bulk AlSb (F-43m) in which Cd substitutes for 6.25% of the Al (N_Cd = 1.1×10²¹ cm⁻³) (periodic doping, neutral charge state, lattice vectors held at pristine r2SCAN+rVV10 values, SOC off) was studied in HSE06 on r²SCAN geometries (remark: not checked against measurements), where its distance of E_F below the VB edge equals 0.246 eV and its height of the conduction-band minimum (CBM) above the Fermi energy equals 1.898 eV. The band of the scissor of CH2 bonded to C and Zn (one mode per cell) at the reacting site before the step ZnEt* → Zn* + Et* (earlier: ZnEt2 dissociates at its bond to Et) on pristine Ru(0001) slab (cell area 1.0 nm²) was studied in r²SCAN+rVV10 (remark: not checked against measurements), where its IR intensity per cell with the field normal to the surface equals 0.3 km/mol. Within PBEsol, the band of the O-H stretch of weakly hydrogen-bonded OH bonded to Si (the higher in wavenumber of 2 such; 3 modes per cell) at the reacting site before the step O-H* + MoCl5 → O-MoCl4* + HCl on α-cristobalite SiO2(101) with 4.9 single silanols per nm² (1.6 nm² cell) (remark: such values missed their lab check in r2SCAN+rVV10) is found to have an intensity-weighted band centre (harmonic) of 3588 cm^-1. An N atom (in C6H18N3Zr; bonded to 2 C and Zr) of the adsorbed product of the step O-H* + Zr(NMe2)4 → O-Zr(NMe2)3* + HNMe2 on hydroxylated anatase TiO2(001), with 4.7 terminal OH per nm² (coverage 0.78 per nm²) was studied in r²SCAN on r²SCAN+rVV10 geometries (remark: the real surface's full reconstruction is left out; the product may have lower forms), where its net Bader charge of the nitrogen atom in the ground state equals -1.27 e, its atoms-in-molecules (AIM) charge on N with the core vacancy present and its charge counted equals -1.21 e and its adsorbate Bader electron gain in the core-hole state (overstates charge transfer) equals 0.29. Within r²SCAN molecular dynamics, the recoil ejection of F from the surface of aminated monoclinic HfO2(001), with 3.8 bridging NH2 and 3.8 bridging OH per nm², then modified (added HF: 5.7 per nm²) (PKA: F with 1 F–Hf bond to the surface, depth from topmost atom: 2.32 Å, direction: outward normal, cell: 1.06 nm², temperature: 0 K) (remark: not checked against measurements; the fragment may still share charge with the slab where its flight was stopped) is found to have a threshold recoil energy of 8.40 eV and a threshold recoil energy / frozen-atom removal energy of 1.14. Vacancy-assisted Ta migration in RhAl (rhodium aluminide) (Pm-3m, no. 221) (on the Rh sublattice, in a pair with one Rh vacancy) was studied in RPBE on r²SCAN geometries (remark: not checked against measurements), where its solute–vacancy binding energy (positive = attractive) equals 0.13 eV. gaseous ReI4 (name: rhenium tetraiodide) was studied in G0W0@ωB97X-D3(BJ)//ωB97X-D3(BJ) (remark: not checked against measurements), where its binding energy of the occupied level numbered 7 from the HOMO, degenerate sets counted once equals 10.6 eV, its binding energy of the occupied level numbered 8 from the HOMO, degenerate sets counted once equals 10.7 eV, its binding energy of the occupied level numbered 9 from the HOMO, degenerate sets counted once equals 10.8 eV, its binding energy of the occupied level numbered 10 from the HOMO, degenerate sets counted once equals 11.2 eV, its binding energy of the occupied level numbered 11 from the HOMO, degenerate sets counted once equals 11.2 eV and its binding energy of the occupied level numbered 12 from the HOMO, degenerate sets counted once equals 11.3 eV. An In atom (with a share of the trapped electrons; neighbours O at 2.20, 2.22, 2.30, 2.41 and 2.42 Å; nearest metal In at 2.84 Å; 1.85 Å from the defect) at an O vacancy with one H 2.1 Å away (charge -1; as H on metal; the missing O was bonded to 3 In; the metals nearest to the vacant site are In at 1.6 Å, In at 1.8 Å, In at 2.1 Å, In at 3.6 Å and In at 3.8 Å) in amorphous In2O3 was studied in r²SCAN ΔSCF (remark: not checked against measurements; a learned potential made the glass; it may ionize in a larger cell; metals trap two of the electrons, and in HSE06 such forms are almost never as stable as charge +1; without the cell's charged background, about 0.2 eV higher per unit of positive charge), where its ΔBE(In 3d) relative to the In mean in the defect-free film equals -0.32 eV. An O atom (bonded to 1 In, 1 Ga and 1 Zn at 1.84 to 2.20 Å) (the lower in coupling of 2 such) in a-InGaZnO4 cooled at a rate of 3 × 10¹² K/s (quenched sample no. 6, free of defects) was studied in r²SCAN (remark: such values missed their lab check; a learned potential made the glass; the sign means little, as η is near 1), where its C_Q(¹⁷O) equals -2.97 MHz and its EFG asymmetry parameter η equals 0.95. Ti at the Si position adjacent to a H interstitial defect in beta-silicon nitride (P63/m, no. 176) (N↑ − N↓ equivalent to 1 μB at q = -2 and 0 μB at q = -3, higher-lying local minimum at q = -2) was studied in DD-r²SCAN (remark: a lower electronic state was found; the pair isn't bound at some charges; such barriers missed their lab check, and real ones can be far lower), where its height of the crossing point above the initial-state minimum in the configuration coordinate diagram, electron capture at q = -2 equals 0.04 eV and its activation barrier for capture of an electron at charge -2, Marcus model equals 0.04 eV. Within rev-vdW-DF2, a layer of atomically adsorbed C on θ-CuAl2(101) terminated by both Al and Cu (surface cell area 1.41 nm²) (remark: the surface itself rearranges; lies above a mixture of thinner and denser layers in rev-vdW-DF2) is found to have an electron work function at a surface coverage of 2.1 nm⁻² of 4.46 eV, an average net Bader charge on each adsorbate at 2.1 nm^-2 of -2.62 e, an electron work function at a surface coverage of 4.3 nm⁻² of 4.30 eV, an average net Bader charge on each adsorbate at 4.3 nm^-2 of -2.69 e, an electron work function at a surface coverage of 6.4 nm⁻² of 4.16 eV and an average net Bader charge on each adsorbate at 6.4 nm^-2 of -2.59 e. Within r²SCAN, an O atom (neighbours Ga at 1.85 Å (which has 4 O), Zn at 1.94 Å (4 O), In at 2.14 Å (6 O)) in amorphous In-Ga-Zn oxide (In:Ga:Zn = 5:1:6) (defect-free, quenched sample 7) (remark: not checked against measurements; a learned potential made the glass) is found to have an initial-state O 1s core-level binding energy shift relative to the O average in the defect-free film of -0.10 eV. A Zn atom (bonded to 4 O at 1.84 to 2.05 Å) in amorphous In-Ga-Zn-O (In:Ga:Zn = 4:1:1) (quenched sample no. 6, free of defects) was studied in HSE06 on r²SCAN geometries (remark: such values missed their lab check; a learned potential made the glass), where its zinc-67 quadrupolar coupling C_Q equals -30.0 MHz. the gas-phase insertion SiH(N(CH3)2)3 + GeH2 → CH3N(CH3)Si(GeH3)(N(CH3)2)N(CH3)CH3 was studied in ωB97M-V//ωB97X-D3(BJ), where its Eckart transmission coefficient for the highest-energy transition state at 100 °C equals 1, its Eckart transmission coefficient for the highest-energy transition state at 200 °C equals 1, its Eckart transmission coefficient for the highest-energy transition state at 300 °C equals 1 and its Eckart transmission coefficient for the highest-energy transition state at 400 °C equals 1. A surface N atom (bonded to 3 Ti, and to Al of the adsorbate; level with the adsorbate-free surface's top heavy atom) beside the adsorbed product of the step N-H* + AlCl3 → N-AlCl2* + HCl on TiN(111) with a complete NH monolayer at the would-be N positions (surface concentration Γ = 1.08 nm⁻²) was studied in PBEsol ΔSCF on r²SCAN+rVV10 geometries (remark: its lab check passed, but had no case like this; an idealized termination; the product may have lower forms), where its N 1s binding energy (referenced to the Fermi level, calibrated to one measured line) equals 396.18 eV and its E_B(N 1s) − E_B(substrate N 1s) equals -1.26 eV. Within PBEsol on HSE06 geometries, Ca at the Ga position adjacent to Ge at the Ga position in monoclinic gallium oxide (charge +1, spin 1/2, on the Ga site with 4 O at a mean 1.84 Å and the Ga site with 6 O at a mean 2.00 Å, about C1 symmetry, nucleus: Ca with 6 O at 2.18 to 2.31 Å, part of the defect, 2.31 Å from the atom with the most spin) is found to have a calcium-43 NQCC of -2.87 MHz and a net spin within the atom's Voronoi cell of -0.002 electrons. Within DD-PBE0 on HSE06 geometries, Li on Ga's site next to Zn on Ga's site in wurtzite GaN (P63mc) (charge -1, spin 1, about Cs symmetry, nucleus: N with 3 Ga at 1.91 to 1.92 Å and 1 Zn at 2.03 Å, 5.32 Å from the atom with the most spin) is found to have an a_iso(¹⁴N) of 4.67 MHz, a ¹⁴N anisotropic hyperfine constant b (A∥ = a + 2b) of 2.25 MHz, a ¹⁴N quadrupole coupling constant e²qQ/h of -0.37 MHz and a net spin within the atom's Voronoi cell of 0.084 electrons. The etch step (*Ge)(*GeH)Ge(OH)2 + H2O(g) + NH3(g) → (*Ge)Ge(OH)3 + *GeH2 + NH3(g) (H2O breaking the Ge-Ge chain bond, with NH3 as the proton's relay; once the site has reacted with 1 H2O) on Ge(110), with one H on each top Ge atom (1.36 nm² cell) was studied in HSE06-D3(BJ)//r²SCAN+rVV10 (remark: its k-points omit Γ, so the gap may be too wide), where its lowest unoccupied energy level of the slab relative to vacuum after the reaction step and removal of any gaseous product equals -3.00 eV. Within r²SCAN+rVV10, a single Zn adatom on Si(111), with one F on each top Si atom (remark: an idealized termination) is found to have a shortest adatom–F bond length at the saddle point of the hop with the lowest activation energy of 3.14 angstrom, a transition-state height above the clean surface's topmost atom, for the lowest-barrier hop of 2.58 angstrom, a Bader charge at the saddle point of the lowest-barrier hop of 0.05 e and an abs(μ_spin) on the adatom (Hirshfeld, easiest-hop saddle) of 0.00 μB. An O atom (bonded to 2 Ga and 1 Zn at 1.81 to 1.93 Å) in amorphous Ga-Zn oxide (Ga:Zn = 2:1) (defect-free, quenched sample 5) was studied in r²SCAN (remark: such values missed their lab check; a learned potential made the glass), where its C_Q(¹⁷O) equals 4.89 MHz and its EFG asymmetry parameter η equals 0.59. A Cl atom (in Cl3Si; bonded to Si; one of 3 alike) of the adsorbed product of the step Si-H* + SiCl4 → Si-SiCl3* + HCl on Si0.5Ge0.5(100)-(2×1), with one H on each dimer atom (coverage 0.82 per nm²) was studied in r²SCAN ΔSCF on r²SCAN+rVV10 geometries (remark: not checked against measurements; one random arrangement of the alloy; the product may have lower forms), where its Cl 2p3/2 binding energy shift relative to Cl bonded to Si in gas-phase SiCl4 equals -2.30 eV, its Cl 2p3/2 binding-energy shift excluding final-state relaxation, relative to Cl bound to Si in gaseous SiCl4 equals -0.54 eV and its final-state term of ΔBE(Cl 2p3/2) vs. gas-phase SiCl4 (reference Cl bonded to Si) equals -1.76 eV. Within PBEsol (partly with r²SCAN force constants) + T-matrix, Zr on B's site in BN (F-43m) (neutral, 1 unpaired electron) (remark: not checked against measurements; leaves out scattering by the defect's spin or reorientation; from a small supercell, whose images affect the defect strongly; the force constants are rough; sensitive to a small gap between the defect's levels) is found to have a ν_res, lowest resonant scattering frequency of phonons, sharp or broad, from phase shifts of 3.3 THz. K at the Ga position in ordered Ga0.75Al0.25P (P-43m, no. 215) (alloy with an ordered atomic arrangement) was studied in HSE06, where its (0/+1) charge transition level above the VBM equals 0.26 eV, its (0/+1) charge transition level below the CBM equals 2.03 eV, its (-1/0) charge transition level above the VBM equals 0.84 eV, its (-1/0) charge transition level below the CBM equals 1.45 eV, its (-2/-1) charge transition level above the VBM equals 1.17 eV and its (-2/-1) charge transition level below the CBM equals 1.11 eV. The band of the symmetric C-H stretch of CH3 bonded to Si (3 modes per cell) at the reacting site before the step O-SiMe3* + Al2Me6 → O-Al2Me5* + SiMe4 (earlier: SiMe3(NMe2) binds at O-H and loses NMe2 as HNMe2) on hydroxylated α-Al2O3(0001) with a bridging OH density of 15.3 nm⁻² (cell area 1.4 nm²) was studied in PBEsol, where its ⟨d⟩ of the stretching bonds equals 1.105 angstrom.